Calculated properties

Within PBEsol, trigonal Mg<sub>2</sub>SrCO(11-20) surface [P3m1] (7.5 Å film) is found to have a mean distance to the closest neighbouring atom of 2.150 Å, a z<sub>max</sub> − z<sub>min</sub> of the slab's atomic positions of 6.317 Å and a shortest interatomic distance of 1.995 Å.
orthorhombic GaInAs<sub>2</sub>(100) surface [Pmn2<sub>1</sub>] (8.3 Å film) was studied in LAK, where its IP equals 5.2 eV.
Within HSE06@PBE, the (100) surface of SnSiO4 [Pmn21] (7.4 Å film) is found to have an IP of 7.9 eV.
A two-dimensional crystal of monoclinic ZrHf<sub>2</sub>Se<sub>5</sub>Te [Cm] (1 layer) was studied in PBE+D3(BJ), where its calculated electronic band gap equals 0.0 eV.
Within r2SCAN, a neutral Si monovacancy (VSi) (7-fold site) in rhombohedral PdFeSi<sub>4</sub> [R-3m] (24-atom cell, from the pure elements) is found to have an E<sub>f</sub> of 1.3 eV.
Within PBE+D3(BJ), a neutral In vacancy (site 2 of 2) in In2GaSb3 [P3m1] (24-atom cell, from the pure elements) (remark: doubtful: it includes the strain energy of another functional's geometry) is found to have an E<sub>f</sub> of 2.2 eV.
Within PBE, monoclinic NbTa<sub>2</sub>Ge<sub>3</sub>Si<sub>3</sub> [C2] is found to have a unit-cell edge length a of 4.904 Å, a unit-cell edge length b of 8.495 Å, a unit-cell parameter c of 6.702 Å, a ρ<sub>calc</sub> of 9.004 g/cm3, a mean distance to the closest neighbouring atom of 2.632 Å and an interaxial angle β in the conventional cell of 90.00 deg.
Within PBE, B1 ScN(001) surface (11.3 Å film) is found to have an IP of 3.5 eV.